Compound; System; Functional; Remark; Initial-state Zn 1s binding-energy shift (relative to its element's mean in the defect-free film) [eV]; Initial-state Zn 1s binding-energy shift (relative to the same atom without the defect) [eV]
amorphous In-Ga-Zn oxide (In:Ga:Zn = 3:1:1); "Zn atom (neighbours O at 1.97, 2.00 and 2.01 Å; H at 1.67 Å; nearest metal Zn at 3.29 Å; 1.67 Å from the defect) at an O vacancy holding two H (charge 0; as two H on metals; the missing O was bonded to 3 In and 1 Zn; nearest metals In at 2.1 Å, In at 2.1 Å, Zn at 2.3 Å, In at 2.5 Å and Zn at 2.9 Å)"; DFT (r2SCAN); "not checked against measurements; a learned potential made the glass; with the core hole its sign may differ"; 0.25; 0.27